Simulation summary

a film of CaMg2As2(0001) [P-3m1] on InP(111)B [F-43m], lattice match 2 was studied in r²SCAN+rVV10, where its work of separation equals 1.47 J/m², its shortest distance across equals 2.49 Å and its interface dipole equals -1.20 eV.
Within r²SCAN+rVV10, a film of Ni2In3(0001) [P-3m1] on Gd2BiO2(103) [I4/mmm] is found to have a work of separation of 1.16 J/m², a shortest distance across of 2.19 Å and a contact potential of 0.592 eV.
a film of WS2(0001) [P6_3/mmc] on SrS2(112) [I4/mcm] was studied in r²SCAN+rVV10, where its work of separation equals 0.396 J/m², its shortest distance across equals 2.99 Å and its interface dipole equals 0.411 eV.
Within r²SCAN+rVV10, a film of NdTe(100) [Fm-3m] on NdSb(100) [Fm-3m] is found to have a work of separation of 1.42 J/m², a shortest distance across of 3.13 Å and a contact potential of -0.920 eV.